- ordered Cs2Mg0.75Cd2.25TeS3 (Pc): r²SCAN+rVV10 shear modulus 11 GPa, Young's modulus 29 GPa
- (0001)-oriented CaSb2Zn2 surface (P-3m1): r2SCAN ionization energy 4.5 eV
- Ni18Ta8Zr (I4/mmm): r2SCAN density 12.24 g/cm³, energy above competing phases 17 meV/atom, cohesive energy 5.99 eV/atom, states at Fermi level 0.38 per eV per atom
- CuIn2NaTe5Zn (P2_12_12_1): r2SCAN net magnetic moment 0.0 μB/atom